Calculated properties

| Compound | Space group | Case | Method | Remark | Result |
|---|---|---|---|---|---|
| amorphous In-Ga-Zn-O (In:Ga:Zn = 1:1:2) | - | O atom (bonded to 1 In, 1 Ga and 1 Zn; 2.80 Å from the defect) at an O vacancy holding one H (charge +1; as H on metal; the missing O was bonded to 2 In and 2 Zn; nearest metals Zn at 1.9 Å, In at 2.1 Å, In at 2.5 Å, Zn at 3.0 Å and Ga at 3.4 Å) | r2SCAN | not checked against measurements; a learned potential made the glass; without the cell's charged background, about 0.2 eV higher per unit of positive charge; with the core hole its sign may differ | initial-state ΔBE(O 1s) vs. the O mean in the defect-free film 0.68 eV; initial-state O 1s core-level shift (CLS) from the same atom's binding energy in the pristine structure 0.31 eV |
| amorphous SiO2 with 4.1 OH groups per square nanometer | - | reaction O-H* + O-Ru(C5H5)* → (O)2Ru* + CpH (later ligand exchange; following O-H* + RuCp2 → O-Ru(C5H5)* + CpH; the grafted Ru is bonded to one O and one OH of the surface), 1.45 nm² simulation cell | transition-state theory on RPBE//r2SCAN+rVV10 | r2SCAN+rVV10 missed its lab check on barriers; a spin crossing wasn't calculated; may be largely strain; one patch of a glass that a learned potential made; the products lie above the transition state | log k (base 10, s⁻¹), 100 °C -2.4; log k (base 10, s⁻¹), 200 °C 0.8; log k (base 10, s⁻¹), 300 °C 2.9; log k (base 10, s⁻¹), 400 °C 4.4 |
| the gas-phase ion-pair formation e⁻ + InH2(OH2) → InH2⁻ + H2O⁺ + e⁻ | - | - | r2SCAN-D4//ωB97X-D3(BJ) | not checked against measurements | reaction threshold energy from thermochemistry at 0 K 11.44 eV |
| Ru2Si | Pnma, orthorhombic | site-exchange disorder, long-range atomic order 0.74, ordered limit 1, random limit 0 | PBEsol | - | shortest Si–Si distance 2.42 Å; shortest Si–Ru distance 2.29 Å; shortest Ru–Ru distance 2.39 Å |
| amorphous In-Ga-O with In:Ga = 2:1 | - | 48 In atoms, no defects, quench #1 | LAK on r2SCAN geometries | such values missed their lab check, which had only other elements; a learned potential made the glass | overall mean magnitude of the ¹¹⁵In NMR quadrupolar coupling C_Q 195 MHz; average magnitude of C_Q(¹¹⁵In) for the 18 In atoms bonded to 5 O 208 MHz; average magnitude of C_Q(¹¹⁵In) for the 27 In atoms bonded to 6 O 185 MHz |
| the reaction Si3H8* → SiH3SiH2* + SiH3* on Si-terminated TiSi(210) (axes b < c < a) | - | - | rev-vdW-DF2 | not checked against measurements; an adsorbate has partly split | energy change of the surface reaction, each species adsorbed on its own -0.59 eV |
| dissociation of GaFCl2⁻ into GaFCl⁻ and Cl in the gas phase | - | - | ωB97M-V//ωB97X-D3(BJ) | not checked against measurements | dissociation energy (T = 0 K) 2.95 eV |
| Al/Co-terminated CoAl(110) with adsorbed AlHI2 | - | - | detailed balance with unit sticking on RPBE//rev-vdW-DF2 | the same calculation in rev-vdW-DF2 missed its lab check on binding energies; an adsorbate has partly split; some starts fell apart, so it may be short-lived | log10 of the rate constant for desorption in s⁻¹ at 200 °C -4.8; log10 of the rate constant for desorption in s⁻¹ at 300 °C -0.9; log10 of the rate constant for desorption in s⁻¹ at 400 °C 1.7 |
| C49 HfSi2 | Cmcm, orthorhombic | r²SCAN geometry, c < a < b setting | r2SCAN + spin-orbit coupling + Boltzmann transport with a constant relaxation time | the same calculation in r2SCAN missed its lab check on Hall coefficients for a constant mean free path; so anisotropic that a polycrystal's value can lie far from the mean | weak-field ordinary Hall coefficient at 295 K with the magnetic field along the a axis -17.3 ×10⁻¹⁰ m³/C; ordinary Hall coefficient for B ∥ b and ωcτ ≪ 1 at 295 K (RH < 0 for electrons) -2.10 ×10⁻¹⁰ m³/C; low-field ordinary Hall coeff. (295 K, B ∥ c, n-type negative) -18.9 ×10⁻¹⁰ m³/C; direction-averaged ordinary low-field Hall coefficient RH at 295 K (negative for electrons) -12.8 ×10⁻¹⁰ m³/C |
| Σ5 (740)/(810)[001] asymmetric tilt grain boundary in diamond-cubic Si | - | - | r2SCAN | not checked against measurements | separation energy per unit area with respect to the crystal's relaxed free surfaces 2.82 J/m^2; energy per unit area to cleave the defect-free crystal along the boundary planes 3.26 J/m^2 |
| amorphous In-Ga-Zn oxide (In:Ga:Zn = 1:2:1) | - | Zn atom (bonded to 4 O at 1.95 to 1.98 Å), defect-free, quenched sample 1 | LAK on r2SCAN geometries | such values missed their lab check; a learned potential made the glass | electric quadrupole interaction constant C_Q(⁶⁷Zn) -6.1 MHz |
| MoSi2 | I4/mmm, tetragonal | unsupported Ø 0.56 nm nanowire with [100] axial orientation, made, Mo2Si4 per period, 6 atoms in total | PBEsol on rescaled r2SCAN geometries | partly reconstructed from the ideal cut | g(EF), electronic density of states per atom at the Fermi level 0.314 states/(eV atom) |